Calculated properties

| Formula | System | Method | Remark | Result |
|---|---|---|---|---|
| H-terminated Si(001)-2×1 (except at the reaction site) | reaction F* + H* → HF(g) (recombinative desorption) at the two atoms of one dimer (Si-F and Ge-H), computational cell spanning 2.36 nm^2 | transition-state theory on HSE06-D3(BJ)//r²SCAN+rVV10 | r2SCAN+rVV10 missed its lab check on barriers; the products lie above the transition state | log₁₀ k at 400 °C (barrier crossing, k in s⁻¹) -5.4; log₁₀ k at 600 °C (barrier crossing, k in s⁻¹) -1.1; log₁₀ k at 800 °C (barrier crossing, k in s⁻¹) 1.6; log₁₀ k at 1000 °C (barrier crossing, k in s⁻¹) 3.4 |
| silanol-terminated SiO2(101) in the α-cristobalite structure, αOH = 4.9 OH/nm² (single silanols only) | reaction O-Hf(OMe)3* + H2O + H2O → O-Hf(OH)(OMe)2* + MeOH + H2O (co-reactant's ligand exchange; following O-H* + Hf(OMe)4 → O-Hf(OMe)3* + MeOH; the grafted Hf is bonded to one O and one OH of the surface), 1.63 nm² simulation cell | transition-state theory on HSE06-D3(BJ)//r²SCAN+rVV10 | r2SCAN+rVV10 missed its lab check on barriers; a lower path may exist; the products lie above the transition state | log k (base 10, s⁻¹) referenced to the adsorbed state, T = 100 °C 7.3; log k (base 10, s⁻¹) referenced to the adsorbed state, T = 200 °C 8.5; log k (base 10, s⁻¹) referenced to the adsorbed state, T = 300 °C 9.3; log k (base 10, s⁻¹) referenced to the adsorbed state, T = 400 °C 9.8 |
| Si(100)-(2×1) with one Si–NH2 and one Si–H on every dimer (same-side NH2 ordering along the row) | reaction N-H* + Si2Cl6 → N-Si(SiCl3)Cl2* + HCl (first ligand exchange; SiCl3 = trichlorosilyl), computational cell spanning 1.18 nm^2 | transition-state theory on HSE06-D3(BJ)//r²SCAN+rVV10 | r2SCAN+rVV10 missed its lab check on barriers; the products lie above the transition state | decadic logarithm of the unimolecular rate constant (s⁻¹) for reaction of the adsorbed complex at 400 °C 11.3 |